According to HSE06 on r2SCAN+rVV10 geometries, a substrate-free HfO2 film 6 cation layers thick, cut parallel to the (001) plane of the non-polar Pbcn crystal (Miller indices referred to a 4.9 × 5.7 × 5.2 Å cell, 1 H2O adsorbed per 28 Å² surface cell on each side) (remark: not checked against measurements) has an energy with respect to the bulk monoclinic (P21/c) phase and isolated H2O at 0 K of 270.0 meV per cation and a relative energy of the parent bulk polymorph, referenced to bulk monoclinic P21/c of 65.5 meV per cation.